First-principles data

[LDA+U] strontium chromium fluoride (SrCrF4) (No. 140), spins alternating (101) planes: net magnetic moment μ = 0.00 μB/atom
[MACE-MPA-0 (machine-learned potential)] AlSiSb (P3m1), +1.5% biaxial strain in the (11-20) plane: strain energy Es = 3.862 meV/atom, average in-plane stress (tensile positive) = 1.529 GPa
[r²SCAN+D3(BJ)] nickel aluminum selenide (Ni5AlSe2) (No. 139), +2.25% biaxial strain in the (001) plane: a = 3.617 angstrom, unit-cell parameter c = 17.68 angstrom, density = 6.868 g/cm3, average nearest-neighbour interatomic distance = 2.349 angstrom, shortest Al–X distance (X in the first shell) = 2.482 angstrom, maximum distance from Al to its first-shell neighbors = 2.558 angstrom
[DD-r²SCANH] sodium platinum sulfide (Na2PtS2) (No. 71), +1.6% uniaxial strain along [010]: calculated lowest direct bandgap = 2.888 eV
[PET-OMat-S (machine-learned potential)] Sr2Hg3ZnGa4 (P-4m2): mean atomic volume = 24.1 Å3/atom
[DFT-HSE06] lead mercury magnesium telluride (PbHg2MgTe4) (No. 160): mean atomic volume = 37.8 Å3/atom
[DFT-HSE06] SmFe2C2 (I4/mmm): calculated E_gap = 0.00 eV
[SevenNet-l3i5 (machine-learned potential)] scandium copper oxide (ScCu2O4) (No. 88): mean atomic volume = 10.2 Å3/atom
[DFT-HSE06] Ta4Os2NiPdSn4 (I-4), +3% biaxial strain in the (001) plane: calculated E_gap = 0.73 eV
[DFT-HSE06] Ti-Al compound TiAl4 (No. 87): average DOS within approximately ±0.2 eV of the Fermi level = 0.460 states/eV per atom, Hill shear modulus = 38.91 GPa, VRH-averaged elastic modulus E = 103.1 GPa, stiffness matrix element C11 = 129.2 GPa, stiffness matrix element C12 = 103.6 GPa, stiffness matrix element C13 = 64.55 GPa
[DFT-PBEsol] AgK5O2Se (No. 123), +2% uniaxial strain along [001], other dimensions held: CBM effective mass = 0.52 m0
[DFT-r2SCAN] Ti-W-Cu compound Ti4WCu3 (No. 123), -4.5% biaxial strain in the (100) plane, other dimensions held: average nearest-neighbour interatomic distance = 2.598 angstrom, shortest Cu–X distance (X in the first shell) = 2.580 angstrom, maximum distance from Cu to its first-shell neighbors = 3.131 angstrom
[PBEsol+SOC] MoCo3B2 (P6/mmm), on the lattice of NbCo3B2: maximum spin magnetic moment on a single atom = 0.000 Bohr magnetons
[DFT-PBEsol] aluminum hafnium vanadium nitride (Al2HfVN4) (No. 160): mean atomic volume = 9.2 Å3/atom
[DFT-PBEsol] indium aluminum phosphide (In2Al3P5) (No. 160), +2% biaxial strain in the (0001) plane: mean atomic volume = 23.0 Å3/atom
[DFT-PBEsol] sodium hafnium nitride (NaHf2N3) (No. 164): CBM effective mass = 0.61 m0
[PET-OMAD-S+D3(BJ) (machine-learned potential)] chalcopyrite InAuTe2: formation energy per atom = -0.04 eV/atom
[DFT-r2SCAN] AlLaP2O6 (No. 166): mean atomic volume = 11.5 Å3/atom
[MACE-MPA-0 (machine-learned potential)] copper tin chloride (CuSnCl3) (No. 6): mean atomic volume = 30.0 Å3/atom
[PBEsol+SOC] Ir-Mn compound Ir4Mn (No. 12), at 2 GPa: net magnetic moment μ = 0.00 μB/atom
[HISS] barium zinc silicide (BaZn2Si) (No. 160): mean atomic volume = 24.4 Å3/atom
[DFT-r2SCAN] Zr2Si (dizirconium silicide) (No. 140), +2.4% uniaxial strain along [110], other dimensions held: calculated E_gap = 0.00 eV [observed: unstrained Zr2Si (tetragonal, I4/mcm): band gap = 0 eV (metallic, no gap)]
[DFT-PBEsol] Mn-Ga-Pb compound Mn4GaPb3 (No. 146): mean atomic volume = 17.5 Å3/atom
[HISS] molybdenum niobium sulfide (MoNbS4) (No. 38): average DOS within approximately ±0.4 eV of the Fermi level = 0.315 states/eV per atom